DFT results

HSE06+D3(BJ) + transition-state theory with a kT/h prefactor predicts that an O dangling bond with two Al back bonds close to the interface of amorphous Al2O3 on monolayer WSe2 (1.3 Å into the amorphous Al2O3 from interface 1, total charge 0, reaction: O-H + H′2 → O-H′ + HH′) (remark: one path at one site in one model; not checked against measurements) has a log10 of the ZPE-corrected forward rate constant in s⁻¹ at 125 °C of 3.9, a log10 of the ZPE-corrected forward rate constant in s⁻¹ at 400 °C of 7.8, a log10 of the reverse-reaction rate per second with zero-point vibrational energy correction, 125 °C of 3.9 and a log10 of the reverse-reaction rate per second with zero-point vibrational energy correction, 400 °C of 7.8.
r2SCAN+rVV10 + transition-state theory with a kT/h prefactor gives trivalent Ge center back-bonded to two Ge atoms and one O atom near the Ge(001)/GeO2 interface (0.9 Å into the Ge from interface 1, total charge 0, reaction: Ge• + NH3 → Ge-NH2 + H) (remark: one path at one site in one model; the bonds that change differ from those named; the released atom ends up bonded, not free; not checked against measurements) a log10 of the ZPE-corrected forward rate constant in s⁻¹ at 125 °C of -4.6 and a log10 of the ZPE-corrected forward rate constant in s⁻¹ at 400 °C of 2.8.
r2SCAN + transition-state theory with a kT/h prefactor gives missing O atom near the interface of amorphous Hf0.5Zr0.5O2 with amorphous SiO2 (2.7 Å into the amorphous Hf0.5Zr0.5O2 from interface 1, total charge +1, reaction: H in the O vacancy → the vacancy + H on a nearby anion) (remark: one path at one site in one model; not checked against measurements) a log10 of the ZPE-corrected forward rate constant in s⁻¹ at 125 °C of -27.0, a log10 of the ZPE-corrected forward rate constant in s⁻¹ at 400 °C of -10.5, a log10 of the reverse-reaction rate per second with zero-point vibrational energy correction, 125 °C of 9.8 and a log10 of the reverse-reaction rate per second with zero-point vibrational energy correction, 400 °C of 11.3.
HSE06 + transition-state theory with a kT/h prefactor predicts that a near-interface Ga dangling bond with three As back-bonds at HfO2/GaAs(110) (1.0 Å into the GaAs from interface 1, the upper (110) face of GaAs against HfO2, total charge +1, reaction: Ga-H + H on an anion → bare Ga + H2) (remark: one path at one site in one model; the reactants have a lower arrangement; not checked against measurements) has a log10 of the ZPE-corrected forward rate constant in s⁻¹ at 125 °C of 7.8 and a log10 of the ZPE-corrected forward rate constant in s⁻¹ at 400 °C of 10.1.
RPBE + transition-state theory with a kT/h prefactor gives a normal Si–O bond near the SiO2/GaN interface on the (1-100) face (1.3 Å into the amorphous SiO2 from interface 1, total charge 0, reaction: Si-O + HF → Si-F + H-O) (remark: one path at one site in one model; not checked against measurements) a log10 of the ZPE-corrected forward rate constant in s⁻¹ at 125 °C of -7.3, a log10 of the ZPE-corrected forward rate constant in s⁻¹ at 400 °C of 1.2, a log10 of the reverse-reaction rate per second with zero-point vibrational energy correction, 125 °C of 5.6 and a log10 of the reverse-reaction rate per second with zero-point vibrational energy correction, 400 °C of 8.8.
r2SCAN + transition-state theory with a kT/h prefactor predicts that a Ga dangling bond (backed by three N) near the interface of SiO2 on the polar faces of Al0.25Ga0.75N (0.6 Å into the Al0.25Ga0.75N from interface 1, the metal face, (0001), of Al0.25Ga0.75N against SiO2, total charge 0, reaction: among the atoms of Ga-H + H2O, a step that breaks Ga-H and O-H and forms Ga-O and H-H) (remark: one path at one site in one model; a more direct path may be much lower; not checked against measurements) has a log10 of the ZPE-corrected forward rate constant in s⁻¹ at 125 °C of 0.6 and a log10 of the ZPE-corrected forward rate constant in s⁻¹ at 400 °C of 5.8.
r2SCAN + transition-state theory with a kT/h prefactor gives a normal Si-Si linkage near the interface of Si-lattice-matched strained Si0.75Ge0.25(001) with SiO2 (1.5 Å into the Si0.75Ge0.25 from interface 1, total charge 0, reaction: Si-Si + H2O → Si-OH + H-Si) (remark: one path at one site in one model; a route with other bond changes is lower; HSE06 and r2SCAN have different tops; not checked against measurements) a log10 of the ZPE-corrected forward rate constant in s⁻¹ at 125 °C of -26.5, a log10 of the ZPE-corrected forward rate constant in s⁻¹ at 400 °C of -10.2, a log10 of the reverse-reaction rate per second with zero-point vibrational energy correction, 125 °C of -28.1 and a log10 of the reverse-reaction rate per second with zero-point vibrational energy correction, 400 °C of -11.1.
r2SCAN + transition-state theory with a kT/h prefactor gives an O vacancy near the interface of monoclinic HfO2(001) on amorphous SiO2 (0.6 Å into the amorphous SiO2 from interface 2, total charge +1, reaction: H in the O vacancy → the vacancy + H on a nearby anion) (remark: one path at one site in one model; not checked against measurements) a log10 of the ZPE-corrected forward rate constant in s⁻¹ at 125 °C of -21.1 and a log10 of the ZPE-corrected forward rate constant in s⁻¹ at 400 °C of -7.0.
r2SCAN + transition-state theory with a kT/h prefactor gives a regular O atom near the interface of nitrided SiO2 on the polar faces of 4H-SiC (0.6 Å into the amorphous SiO2 from interface 2, the C face, (000-1), of 4H-SiC against nitrided SiO2, total charge +1, reaction: H in a bond of the channel → H on the interface's O) (remark: one path at one site in one model; not checked against measurements) a log10 of the ZPE-corrected forward rate constant in s⁻¹ at 125 °C of -2.6, a log10 of the ZPE-corrected forward rate constant in s⁻¹ at 400 °C of 4.0, a log10 of the reverse-reaction rate per second with zero-point vibrational energy correction, 125 °C of -13.7 and a log10 of the reverse-reaction rate per second with zero-point vibrational energy correction, 400 °C of -2.6.
HSE06 + transition-state theory with a kT/h prefactor predicts that a regular Hf-O bond near the interface of HfO2 on Si(001) (1.7 Å into the amorphous HfO2 from interface 1, the upper (001) face of Si against HfO2, total charge 0, reaction: among the atoms of Hf-O + H2O, a step that breaks Si-O, Hf-O and O-H and forms Si-O, Si-O and O-H) (remark: one path at one site in one model; a more direct path may be much lower; more than one step, with one saddle converged; not checked against measurements) has a log10 of the ZPE-corrected forward rate constant in s⁻¹ at 125 °C of -5.8 and a log10 of the ZPE-corrected forward rate constant in s⁻¹ at 400 °C of 2.1.
r2SCAN + transition-state theory with a kT/h prefactor gives a Si dangling bond (backed by two Si and one Ge, a centre of the Pb family) near the interface of SiO2 on Si0.5Ge0.5(001) strained to Si (0.9 Å into the Si0.5Ge0.5 from interface 1, total charge 0, reaction: Si• + HF → Si-F + H) (remark: one path at one site in one model; the released atom ends up bonded, not free; an end point may not be fully relaxed; more than one step, with one saddle converged; not checked against measurements) a log10 of the ZPE-corrected forward rate constant in s⁻¹ at 125 °C of -1.3 and a log10 of the ZPE-corrected forward rate constant in s⁻¹ at 400 °C of 4.8.
r2SCAN + transition-state theory with a kT/h prefactor predicts that a Si dangling bond (backed by three Si, a model of the Pb1 centre) near the interface of SiO2 on Si(001) (model 3) (1.0 Å into the Si from interface 1, total charge -1, reaction: Si-H → H in one of that atom's back bonds) (remark: one path at one site in one model; a carrier stays in the bands, so the reacting atoms have another charge; the same calculation in HSE06 missed its lab check) has a log10 of the ZPE-corrected forward rate constant in s⁻¹ at 125 °C of -11.2 and a log10 of the ZPE-corrected forward rate constant in s⁻¹ at 400 °C of -1.1.
HISS + transition-state theory with a kT/h prefactor gives a Si dangling bond (backed by two Si and one O) near the interface of HfSiO4 on Si(001) (0.7 Å into the Si from interface 1, the upper (001) face of Si against HfSiO4, total charge +1, reaction: Si-H + H on an anion → bare Si + H2) (remark: one path at one site in one model; the reactants have a lower arrangement; the same calculation in HSE06 missed its lab check) a log10 of the ZPE-corrected forward rate constant in s⁻¹ at 125 °C of 5.3 and a log10 of the ZPE-corrected forward rate constant in s⁻¹ at 400 °C of 8.7.
HSE06+D3(BJ) + transition-state theory with a kT/h prefactor predicts that an ordinary near-interface O atom in the a-Al2O3/SnO(001) system (1.5 Å into the amorphous Al2O3 from interface 2, total charge +1, reaction: O-H → H on another O, sought towards the channel's middle) (remark: one path at one site in one model; not checked against measurements) has a log10 of the ZPE-corrected forward rate constant in s⁻¹ at 125 °C of -5.9, a log10 of the ZPE-corrected forward rate constant in s⁻¹ at 400 °C of 2.0, a log10 of the reverse-reaction rate per second with zero-point vibrational energy correction, 125 °C of -8.2 and a log10 of the reverse-reaction rate per second with zero-point vibrational energy correction, 400 °C of 0.7.
HSE06 + transition-state theory with a kT/h prefactor predicts that host O atom near the interface of a-SiO2 on a-InGaZnO4 (model 2) (2.9 Å into the amorphous SiO2 from interface 1, total charge +1, reaction: O-H → H on another O, sought towards the channel's middle) (remark: one path at one site in one model; only one step of a longer route, starting from an intermediate; not checked against measurements) has a log10 of the ZPE-corrected forward rate constant in s⁻¹ at 125 °C of 4.6, a log10 of the ZPE-corrected forward rate constant in s⁻¹ at 400 °C of 8.2, a log10 of the reverse-reaction rate per second with zero-point vibrational energy correction, 125 °C of -10.3 and a log10 of the reverse-reaction rate per second with zero-point vibrational energy correction, 400 °C of -0.6.
HISS + transition-state theory with a kT/h prefactor gives an O dangling bond with two Al back bonds close to the interface of amorphous Al2O3 on monolayer MoS2 (1.7 Å into the amorphous Al2O3 from interface 1, total charge 0, reaction: O-H + H′2 → O-H′ + HH′) (remark: one path at one site in one model; an end point may not be fully relaxed; the path dips below its start; not checked against measurements) a log10 of the ZPE-corrected forward rate constant in s⁻¹ at 125 °C of -0.4 and a log10 of the ZPE-corrected forward rate constant in s⁻¹ at 400 °C of 5.3.